Calculated properties

Within r²SCAN, alpha-Bi2O3 (P21/c) is found to have an E_form of -1.28 eV per atom. In experiments on it, the formation enthalpy is -573.9 kJ/mol.
cerussite (PbCO3) (Pnma) was studied in LAK, where its E_form equals -1.57 eV per atom. Experiment gives it a formation enthalpy of -699.2 kJ/mol, or -1.449 eV/atom (cerussite, 298.15 K).